We ran r2SCAN on Ba2Ge (Fm-3m) and found that its bulk modulus is 22 GPa.

We ran HSE06 on ZrSnO3 (R-3) and found that its calculated least direct gap is 4.05 eV and its calculated band gap with spin-orbit coupling is 3.14 eV.

We ran r2SCAN on Ti19N20 (I4/m) and found that its density is 5.25 g/cm³, its energy above competing phases is -1 meV/atom, its cohesive energy is 6.65 eV/atom and its states at Fermi level is 0.38 per eV per atom.

We ran RPBE on the (001) facet of ReAlSi (P4/nmm) (remark: on (001), nearest to Al) and found that its barrier to splitting adsorbed CO in RPBE is 0.38 eV and its energy of CO's fragments side by side in RPBE is -1.82 eV.

When Mg2ScSbN4 (C2/c) is calculated with r²SCAN+rVV10, the formation energy is -0.99 eV per atom.

When aluminum arsenide (AlAs) (P42/mnm) is calculated with r²SCAN+rVV10, the bulk modulus is 69 GPa. In the lab, AlAs (zincblende, F-43m) shows a bulk modulus of 77 GPa.

When the (001) surface of Mg2Pt13Ag5 (C2/m) (slab: large) is calculated with r2SCAN, the adsorption energy of H2O by r2SCAN is -0.34 eV and the adsorption energy of NH3 by r2SCAN is -0.95 eV.

We ran r²SCANh on karrooite (magnesium dititanate) and found that its magnetic moment is 0.00 μB per atom.

We ran HSE06 on RbNaTl2V2O7 (P3) and found that its calculated least direct gap is 3.21 eV and its calculated band gap with spin-orbit coupling is 2.96 eV.

We ran r²SCAN+rVV10 on ZnBe3Te4 (P-43m) and found that its formation energy is -0.46 eV per atom.

When the (100) facet of Y5Pt2In4 (Pbam) is calculated with r2SCAN, the surface energy is 1.19 J/m².

When K9Hg5TlTe5 (I-4) is calculated with r2SCAN, the electronic permittivity by r2SCAN is 6.83.